DFT results

C2H4_ads → CH2CH_ads + H_ads on silicon-terminated TiSi2(111) with the C54 structure by RPBE//rev-vdW-DF2 → reaction barrier measured from the adsorbed reactant 0.80 eV, transition-state energy referenced to the vapour-phase reactant 0.67 eV
the reaction SiH2Cl2* → SiH2Cl* + Cl* on Ru/Si-terminated CsCl-type RuSi(110) by rev-vdW-DF2 (remark: this method missed its lab check; it probably has a faster way to split) → reaction barrier measured from the adsorbed reactant 0.94 eV, transition-state energy referenced to the vapour-phase reactant -0.75 eV
NHN* → NH* + N* on Ru(10-11) by RPBE//rev-vdW-DF2 → reaction barrier measured from the adsorbed reactant 0.49 eV
reaction COH* → OH* + C* on Ni/Si-terminated NiSi(010) (axes b < a < c) by optB88-vdW//rev-vdW-DF2 (remark: the same calculation in rev-vdW-DF2 missed its lab check) → reaction barrier measured from the adsorbed reactant 0.49 eV
CH2CCCHCHCH(ads) → CH2CCCHCHC(ads) + H(ads) on IrAl(110) with mixed Al/Ir termination by rev-vdW-DF2 (remark: this method missed its lab check) → reaction barrier measured from the adsorbed reactant 0.87 eV
SiH3F(ads) → SiH2F(ads) + H(ads) on Si-terminated Mo5Si3(110) by optB88-vdW//rev-vdW-DF2 (remark: the same calculation in rev-vdW-DF2 missed its lab check; the barrier may be too low, as DFT didn't follow the whole path; it probably has a faster way to split) → reaction barrier measured from the adsorbed reactant 0.03 eV, transition-state energy referenced to the vapour-phase reactant -1.10 eV
reaction Ir(MeCp)(chd)* → Ir(cyclo[C(CH2)CHCHCHCH])(chd)* + H* on Ir(211), chd: 1,3-cyclohexadiene by RPBE//rev-vdW-DF2 → reaction barrier measured from the adsorbed reactant 1.50 eV, transition-state energy referenced to the vapour-phase reactant -0.45 eV
bond cleavage in CH3C(CH2)CH2* yielding CH3C(CH)CH2* + H* on ε-TaN(10-11) terminated by N atoms by r²SCAN+rVV10//rev-vdW-DF2 (remark: the same calculation in rev-vdW-DF2 missed its lab check) → reaction barrier measured from the adsorbed reactant 0.86 eV
the reaction CHNH* → HCN* + H* on Si-terminated TiSi(210) (axes b < c < a) by optB88-vdW//rev-vdW-DF2 (remark: the same calculation in rev-vdW-DF2 missed its lab check) → reaction barrier measured from the adsorbed reactant 1.34 eV
the reaction AlHF2* → AlHF* + F* on Al/Rh-terminated RhAl(110) by optB88-vdW//rev-vdW-DF2 (remark: the same calculation in rev-vdW-DF2 missed its lab check) → reaction barrier measured from the adsorbed reactant 1.07 eV, transition-state energy referenced to the vapour-phase reactant -1.49 eV
the reaction CH3C(CH2)CH3* → CH3C(CH2)CH2* + H* on Al/Sc-terminated Al3Sc(111) by rev-vdW-DF2 (remark: this method missed its lab check) → reaction barrier measured from the adsorbed reactant 0.50 eV, transition-state energy referenced to the vapour-phase reactant -0.13 eV
reaction SiHOH* → OH* + SiH* on Mo/Si-terminated tetragonal MoSi2(110) by optB88-vdW//rev-vdW-DF2 (remark: the same calculation in rev-vdW-DF2 missed its lab check) → reaction barrier measured from the adsorbed reactant 0.90 eV